DFT results

r²SCAN gives tetragonal Sc$_2$InSi$_2$ (P4/mbm) a density of states within about 0.4 eV of the Fermi energy of 0.411 states/eV per atom, a VRH shear modulus G of 61.80 GPa, a Hill Young's modulus E$_H$ of 152.2 GPa, an elastic stiffness constant C$_{11}$ of 160.0 GPa, an elastic stiffness constant C$_{12}$ of 73.73 GPa and an elastic stiffness constant C$_{13}$ of 55.21 GPa. HSE gives the (11-20) face of rhombohedral RbBrF$_6$ (rubidium hexafluoridobromate(V)) (R-3m) (3.9 Å film) a mean nearest-neighbour (NN) spacing of 1.992 Å, a separation of the film's two opposite outermost atomic planes of 2.593 Å and a shortest interatomic distance d$_{min}$ of 1.858 Å. r²SCAN predicts that a Pt-on-Fe substitution (Pt$_{Fe}$) in tetragonal ScFeGe (P4/nmm) (1 in 8) (remark: doubtful) has a substitution energy E$_{sub}$ of -0.9 eV. GGA-PBEsol predicts that a Si-on-O substitution (Si$_{O}$) (4-fold site) in CaIrO3-type magnesium metagermanate (1 in 30) has a substitution energy E$_{sub}$ of 7.9 eV. GGA-PBEsol predicts that a P-on-S substitution (P$_{S}$) (next to 1 Ag and 3 In) in orthorhombic AgInS$_2$ (silver indium disulfide) (Pmn2$_1$) (1 in 16) has a substitution energy E$_{sub}$ of 0.6 eV. GGA-PBEsol gives the (100) surface of TaNbWSi6 (Fmm2) (9.2 Å film) a WF of 4.2 eV. GGA-PBEsol gives a neutral Pd vacancy defect (Va$_{Pd}$) (site 2 of 5) in tetragonal MgVPd$_{14}$ (P4/mmm) (32-atom cell) an average outward displacement of the defect's nearest neighbors of -0.029 Å and a maximum host-atom displacement of 0.041 Å. GGA-PBEsol gives the (001) face of tetragonal ZrFe$_4$Si$_2$ (P4$_2$/mnm) (7.3 Å film) a γ$_{surf}$ of 2.9 J/m^2. mBEEF gives cubic Fe$_4$RhPt (F-43m) a density of states within about 0.4 eV of the Fermi energy of 0.635 states/eV per atom, a spin polarization P close to the Fermi level of -41.06 % and a maximum local spin moment of 2.837 μB. HISS predicts that the (10-11) face of rhombohedral PbHfO$_3$ (lead hafnium oxide) (R-3) (13.9 Å film) has a CBM depth below vacuum of 2.3 eV. GGA-PBEsol gives orthorhombic Tl$_4$InI$_5$ (Immm) a minimum optical phonon frequency ω$_{min}$ at the Γ point (imaginary modes negative) of 15.22 cm-1. SCAN+rVV10 predicts that a neutral Sb vacancy (site 1 of 2) in GaAl5As4Sb2 (P3m1) (48-atom cell) (remark: doubtful) has a net magnetic moment of the simulation cell (spin only) of 1 μB and a maximum local spin moment of 0.079 μB. PET-OMAD-S (machine-learned potential) predicts that a vanadium-on-Ti substitution (12-fold site) in trigonal Ti$_6$MnP$_2$ (P31m) (1 in 18) has a substitution energy E$_{sub}$ of 0.1 eV. GGA-PBEsol gives a neutral Zr vacancy in YZr2Ga9 (P4/mmm) (24-atom cell) (remark: doubtful) a density of states within about 0.4 eV of the Fermi energy of 0.369 states/eV per atom. HSE gives the (10-10) surface of CoPtCu4 (P-3m1) (13.5 Å film) a net spin moment of 0.3 μ_B/atom. PET-OMat-S (machine-learned potential) gives a neutral Nb vacancy defect (Vac$_{Nb}$) in rhombohedral Nb$_2$Ni$_3$Si (R-3m) (24-atom cell, from the pure elements) a formation energy of 2.1 eV. r²SCAN predicts that a two-dimensional structure of trigonal SnPt$_2$Se$_6$ (P-31m) (2 layers) has a conduction-band effective mass of 0.92 mₑ. rMS-RPBEl gives an Ag-on-Pd substitution (Ag$_{Pd}$) (site 1 of 4) in triclinic Pt$_3$Pd$_7$ (P-1) (1 in 21) a density of states within about 0.4 eV of the Fermi energy of 1.539 states/eV per atom. vdW-DF-cx predicts that tetragonal Nb$_3$Te$_2$ (I4/mmm) has a density of states within about 0.4 eV of the Fermi energy of 0.559 states/eV per atom. r²SCAN gives the (100) surface of PtCu3 (I4/mmm) (5.6 Å film) a mean nearest-neighbour (NN) spacing of 2.544 Å, a separation of the film's two opposite outermost atomic planes of 3.715 Å and a shortest interatomic distance d$_{min}$ of 2.535 Å. r²SCAN predicts that a neutral Cu vacancy defect (Vac$_{Cu}$) in rhombohedral CoCu$_2$Al$_4$ (R-3m) (28-atom cell) has a density of states within about 0.4 eV of the Fermi energy of 0.409 states/eV per atom, a spin polarization P close to the Fermi level of -23.53 %, a net magnetic moment of the simulation cell (spin only) of 3.949 μB and a maximum local spin moment of 1.128 μB. MS-PBEl predicts that Fe substituting for Ni in NiZnGa (P42/mmc) (12.5% Fe) has a density of states within about 0.4 eV of the Fermi energy of 0.379 states/eV per atom. r²SCAN predicts that an Al-on-Sn substitution (Al$_{Sn}$) (site 3 of 3) in monoclinic BaSn$_3$S$_4$ (Pm) (1 in 12) has a cell parameter a of 4.565 Å, a b lattice parameter of 4.055 Å, a c-axis lattice parameter of 11.57 Å, an average bond length at the dopant site (3 nearest neighbors) of 2.293 Å and a per-atom volume change ΔV/V$_0$ of -1.088 %. r²SCAN predicts that a neutral Mn-on-Pd antisite (4-fold site) in Ca2MnPd3As4 (P-4m2) (30-atom cell, from the pure elements) has a formation energy of 0.4 eV.